formula & symmetry & system & functional & remark & result \\
\hline
amorphous Ga2O3 & - & O atom (bonded to 3 Ga; to 4 Ga without the defect; 3.32 Å from the defect) at interstitial H (charge +1; as a hydroxyl; nearest metals Ga at 2.5 Å, Ga at 2.6 Å, Ga at 2.9 Å, Ga at 3.0 Å and Ga at 3.3 Å) & r²SCAN & such values missed their lab check; a learned potential made the glass & C_Q(¹⁷O) 2.80 MHz; quadrupolar asymmetry parameter η$_{Q}$ 0.86 \\
Si(001)-(2×1) surface covered with adsorbed hydrogen & - & loss peak (mostly the Ge-H stretch of GeH2 bonded to two Si; the higher in wavenumber of 2 such) in the infrared difference spectrum (after less before, reacting groups only, field normal to the surface, 20 cm-1 line width) of the step H* + H* → H2(g) (with one atom from each of two neighbouring top atoms that aren't dimerised (SiH-H and GeH-H); each site atom also has an outer H), A$_{cell}$ = 2.4 nm² & r²SCAN+rVV10 & not checked against measurements; this method's intensities are noisy on Si and Ge, and weak ones by twofold or more; the product may have lower forms & per-cell reduction in infrared intensity I$_{IR}$, from peak height as a single-line equivalent 9.4 km/mol \\
amorphous ternary oxide containing indium and gallium in a mole ratio of 1 to 5 & - & O atom (bonded to 2 In and 1 Ga; 3.04 Å from the defect) at interstitial H (charge -1; as H on metal; nearest metals Ga at 1.6 Å, Ga at 2.0 Å, Ga at 2.4 Å, In at 3.1 Å and Ga at 3.2 Å) & LAK on r²SCAN geometries & such values missed their lab check; a learned potential made the glass; usually not the lowest form at this charge & C_Q(¹⁷O) 4.71 MHz \\
bare WC(0001), ending in W & - & reaction Ru(EtCp)2 → C14H17Ru* + H* (by C-H scission; Ru(EtCp)2 = bis(ethylcyclopentadienyl)ruthenium), 0.88 nm² supercell, gas pressure 10 Pa & transition-state theory on rev-vdW-DF2//r²SCAN+rVV10 & this method missed its lab check on sticking probabilities; crowded by its periodic images; the adsorbed molecule has a nearly broken bond & common logarithm of the net per-site reaction rate in s⁻¹ at 150 °C, competition from other reactions ignored 4.2; common logarithm of the net per-site reaction rate in s⁻¹ at 250 °C, competition from other reactions ignored 4.1; common logarithm of the net per-site reaction rate in s⁻¹ at 350 °C, competition from other reactions ignored 4.1; common logarithm of the net per-site reaction rate in s⁻¹ at 450 °C, competition from other reactions ignored 4.1 \\
splitting of surface-bound SiClF into surface-bound SiF and one chlorine adatom on the nickel/silicon-terminated (010) face of NiSi (b the shortest axis, c the longest) & - & - & harmonic transition-state theory on r²SCAN+rVV10//rev-vdW-DF2 & the same calculation in rev-vdW-DF2 missed its lab check on barriers; the surface itself rearranges & log10 k$_{fwd}$ (s⁻¹) at 200 °C 7.1; log10 k$_{fwd}$ (s⁻¹) at 300 °C 8.1; log10 k$_{fwd}$ (s⁻¹) at 400 °C 8.7; log10 of the reverse rate constant in s⁻¹ at 300 °C, per site at unit coverages 5.2 \\
cubic Li$_{2}$PdIn & F$\bar{4}$3m, #216 & (110) single crystal, transport along [1$\bar{1}$0], fully diffuse surface scattering (p = 0) & r²SCAN + a Boltzmann size-effect model & not checked against measurements; its bulk resistivity comes from a calculation that missed its lab check & resistivity of a 5 nm wide square wire at 295 K 26.6 uOhm cm; resistivity of a 10 nm wide square wire at 295 K 17.2 uOhm cm; resistivity of a 20 nm wide square wire at 295 K 12.5 uOhm cm \\
SiCl$_{4}$ on the rutile SnO$_{2}$(110) facet, hydroxylated with 4.7 terminal and 4.7 bridging OH per nm² & - & non-dissociative adsorption, θ = 0.78 nm⁻² & ωB97M-V//r²SCAN+rVV10 & not checked against measurements; depends on the slab's thickness & adsorption energy (negative if bound) -0.49 eV \\
clean W(110) & - & surface W atom (bonded to 10 W, and to C and O of the adsorbate; 0.2 Å above the adsorbate-free surface's top heavy atom; one of 2 alike) beside reacted acetic acid (split into C2H4O (on W) and O (on W)), coverage 0.88 × 10¹⁴ cm⁻² & r²SCAN on r²SCAN+rVV10 geometries & other products may be lower & ground-state Bader charge of W 0.62 e; QTAIM charge of W in the presence of the core hole, including the hole's charge 0.05 e; spread of initial-state W 4f7/2 binding-energy shifts over like sites (maximum minus minimum) 0.09 eV \\
Ti solute atom in the Σ7 (321)/[$\bar{1}$11] symmetric tilt GB in face-centred cubic Ir & - & 1 solute atom per 0.83 nm² & RPBE & the same calculation in r2SCAN missed its lab check & E$_{seg}$ at the most favorable segregation site, relative to a substitutional site in bulk Ir (negative if bound) -0.04 eV \\
amorphous InGaZnO4 of low density (5.24 g/cm³) & - & O atom (bonded to 1 Ga and 3 Zn; 3.07 Å from the defect) at an O vacancy holding two H (charge +2; as one H on metal and a hydroxyl; the missing O was bonded to 2 In and 2 Zn; nearest metals Zn at 1.9 Å, Zn at 2.0 Å, In at 2.3 Å, In at 2.7 Å and Ga at 3.5 Å) & LAK on r²SCAN geometries & such values missed their lab check; a learned potential made the glass; the sign means little, as η is near 1 & C_Q(¹⁷O) -2.79 MHz \\
clean Ru(0001) & - & reaction Ru(C6H6)(chd) → C12H13Ru* + H* (by C-H scission; Ru(C6H6)(chd) = (benzene)(1,3-cyclohexadiene)ruthenium) at a full inhibitor layer of bis(dimethylamino)dimethylsilane (bound by SiMe2(NMe2)2 → SiC6H17N2* + ½ H2; 1.9 per nm²), less one molecule per cell,, 1.57 nm² supercell, gas pressure 10 Pa & transition-state theory on optB88-vdW//r²SCAN+rVV10 & not checked against measurements; a higher saddle may lie on the way; with estimated vibrations & Arrhenius activation energy at 250 °C, relative to the adsorbed state 0.27 eV; log10(k/s⁻¹) from the adsorbed state at 250 °C 10.5; log10 of the rate constant of the reverse reaction in s⁻¹ at 250 °C 7.4; log10 of the reaction probability at 250 °C 0.0 \\
an adlayer of AlF on Al-terminated γ-TiAl(110) & - & 1.37 nm² cell & rev-vdW-DF2 & not checked against measurements; at best metastable in rev-vdW-DF2; lies above a mixture of thinner and denser layers in rev-vdW-DF2 & integral adsorption energy per adsorbate at 11.0 nm⁻² (negative if bound) -1.92 eV \\